Calculated properties

Within r²SCAN, a defect pair of a native C interstitial and a H interstitial (C_i–H_i) in cubic diamond (carbon) (charge 0, Cs symmetry, atom: the defect's C, with 1 H and 3 C as neighbours) is found to have an Einstein wavenumber ν̃_E in the stiffest direction with the remaining atoms held fixed of 1455 cm-1, a middle principal Einstein frequency of the atom with the rest of the lattice held fixed of 1265 cm-1 and an Einstein-oscillator wavenumber ν̃_E for one atom vibrating along its axis of smallest force constant in an otherwise rigid lattice of 1179 cm-1.
Within r²SCAN, a defect pair of a N-on-O substitution and a Sr-on-Hf substitution (N_O–Sr_Hf) in o-hafnia (Pca21, #29) (charge +1, at a 3-fold site of O, C1 symmetry, atom: the defect's N, with 2 O, 2 Hf and 1 Sr as neighbours) (remark: the structure may be metastable in r2SCAN) is found to have an Einstein wavenumber ν̃_E in the stiffest direction with the remaining atoms held fixed of 810 cm-1, a middle principal Einstein frequency of the atom with the rest of the lattice held fixed of 579 cm-1 and an Einstein-oscillator wavenumber ν̃_E for one atom vibrating along its axis of smallest force constant in an otherwise rigid lattice of 542 cm-1.
Within r²SCAN, N on O's site next to Na on Zn's site in wurtzite ZnO (P63mc) (charge +4, C1 symmetry, atom: the defect's N, with 2 O, 1 Zn and 1 Na as neighbours) (remark: further local modes may be missing) is found to have an Einstein wavenumber ν̃_E in the stiffest direction with the remaining atoms held fixed of 1068 cm-1, a middle principal Einstein frequency of the atom with the rest of the lattice held fixed of 1009 cm-1 and an Einstein-oscillator wavenumber ν̃_E for one atom vibrating along its axis of smallest force constant in an otherwise rigid lattice of 301 cm-1.
Within r²SCAN, a defect pair of antisite Ga on the As sublattice and an O-on-As substitution (Ga_As–O_As) in zincblende gallium(III) arsenide (F-43m, #216) (charge +1, C1 symmetry, atom: the defect's O, with 3 Ga as neighbours) (remark: the ground state's spin is unsure; a nearby empty level may soften the modes too much; the cell may be too small) is found to have an Einstein wavenumber ν̃_E in the stiffest direction with the remaining atoms held fixed of 427 cm-1, a middle principal Einstein frequency of the atom with the rest of the lattice held fixed of 393 cm-1 and an Einstein-oscillator wavenumber ν̃_E for one atom vibrating along its axis of smallest force constant in an otherwise rigid lattice of 247 cm-1.
A defect pair of a F-on-O substitution and a P-on-Si substitution (F_O–P_Si) in disilicon dinitride oxide (Cmc21, #36) (charge -2, C1 symmetry, atom: the defect's F, with 1 Si as neighbours) was studied in r²SCAN, where its Einstein wavenumber ν̃_E in the stiffest direction with the remaining atoms held fixed equals 726 cm-1, its middle principal Einstein frequency of the atom with the rest of the lattice held fixed equals 228 cm-1 and its Einstein-oscillator wavenumber ν̃_E for one atom vibrating along its axis of smallest force constant in an otherwise rigid lattice equals 203 cm-1.
A defect pair of antisite C on the Si sublattice and a N-on-C substitution (C_Si–N_C) in 4H-silicon carbide (4H polytype, charge -1, Cs symmetry, atom: the defect's N, with 3 Si as neighbours) was studied in HSE06 at r2SCAN's lattice, where its Einstein wavenumber ν̃_E in the stiffest direction with the remaining atoms held fixed equals 773 cm-1.
A defect pair of a Ga-on-Hf substitution and a Si-on-Hf substitution (Ga_Hf–Si_Hf) in HZO (Pc, #7) (polar orthorhombic phase, Hf and Zr in alternate (001) planes, charge -1, C1 symmetry, atom: the defect's Si, with 4 O as neighbours) was studied in r²SCAN, where its Einstein wavenumber ν̃_E in the stiffest direction with the remaining atoms held fixed equals 649 cm-1, its middle principal Einstein frequency of the atom with the rest of the lattice held fixed equals 624 cm-1 and its Einstein-oscillator wavenumber ν̃_E for one atom vibrating along its axis of smallest force constant in an otherwise rigid lattice equals 542 cm-1.
An Al-on-Y substitution (Al_Y) in cubic yttria (Ia-3, #206) (charge +2, C2 symmetry, atom: the defect's Al, with 4 O as neighbours) was studied in r²SCAN, where its Einstein wavenumber ν̃_E in the stiffest direction with the remaining atoms held fixed equals 445 cm-1, its middle principal Einstein frequency of the atom with the rest of the lattice held fixed equals 433 cm-1 and its Einstein-oscillator wavenumber ν̃_E for one atom vibrating along its axis of smallest force constant in an otherwise rigid lattice equals 408 cm-1.
Within r²SCAN, a defect pair of a Mg-on-Al substitution and a N-on-O substitution (Mg_Al–N_O) in α-aluminum oxide (R-3c, #167) (charge +1, C1 symmetry, atom: the defect's Mg, with 5 O and 1 N as neighbours) is found to have an Einstein wavenumber ν̃_E in the stiffest direction with the remaining atoms held fixed of 574 cm-1, a middle principal Einstein frequency of the atom with the rest of the lattice held fixed of 408 cm-1 and an Einstein-oscillator wavenumber ν̃_E for one atom vibrating along its axis of smallest force constant in an otherwise rigid lattice of 369 cm-1.
Within HSE06 at r2SCAN's lattice, a defect pair of a Si-on-Al substitution and an Y-on-Al substitution (Si_Al–Y_Al) in 2H-aluminum nitride (charge -1, C1 symmetry, atom: the defect's Si, with 4 N and 1 Al as neighbours) is found to have an Einstein wavenumber ν̃_E in the stiffest direction with the remaining atoms held fixed of 530 cm-1.
Within r²SCAN, a defect pair of an O-on-P substitution and a Si-on-Ga substitution (O_P–Si_Ga) in zincblende gallium(III) phosphide (F-43m, #216) (charge 0, Cs symmetry, atom: the defect's Si, with 1 O and 3 P as neighbours) is found to have an Einstein wavenumber ν̃_E in the stiffest direction with the remaining atoms held fixed of 572 cm-1, a middle principal Einstein frequency of the atom with the rest of the lattice held fixed of 402 cm-1 and an Einstein-oscillator wavenumber ν̃_E for one atom vibrating along its axis of smallest force constant in an otherwise rigid lattice of 343 cm-1.